Computed values

tetragonal Rh8V in I4/mmm, #139, at 9 GPa / HISS (remark: doubtful: the average over energy may be far from the value at the Fermi level itself, and can even change the other way) / density of states within about 0.2 eV of the Fermi level 0.609 states/eV per atom
L12 Ru3Nb in Pm-3m, #221, +2.4% strain along [110], no Poisson relaxation / SCAN / density of states within about 0.2 eV of the Fermi level 1.121 states/eV per atom / mean Fermi velocity 4.669 10⁵ m/s
hexagonal Ru3YSi2 in P6/mmm, #191, under biaxial strain of +1% in the (10-10) plane / r2SCAN meta-GGA (remark: doubtful) / density of states within about 0.2 eV of the Fermi level 0.883 states/eV per atom
cubic RuTi3 in Fm-3m, #225, at 10 GPa / vdW-DF-cx / density of states within about 0.2 eV of the Fermi level 1.749 states/eV per atom / mean Fermi velocity 3.131 10⁵ m/s / largest spin moment on one atom 0.001 μB
VPtSe3Te in Cm / r2SCAN+D3(BJ) / density of states within about 0.2 eV of the Fermi level 0.182 states/eV per atom / spin polarisation near the Fermi level 15.07 % / largest spin moment on one atom 1.361 μB
rhombohedral Si5CSn4 in R3m, #160, at 6 GPa / SCAN+rVV10 / density of states within about 0.2 eV of the Fermi level 0.068 states/eV per atom
orthorhombic CoFe in Pnma, #62, cell parameters taken from TiCo / HSE06 hybrid DFT / density of states within about 0.2 eV of the Fermi level 0.281 states/eV per atom / spin polarisation near the Fermi level -18.72 % / largest spin moment on one atom 3.271 μB; vs observed: unstrained CoFe (Pm-3m): ordered moment = 2.9 μB (for Fe)
BePb3S3Se in Pmmm / GGA-PBEsol / density of states within about 0.2 eV of the Fermi level 0.113 states/eV per atom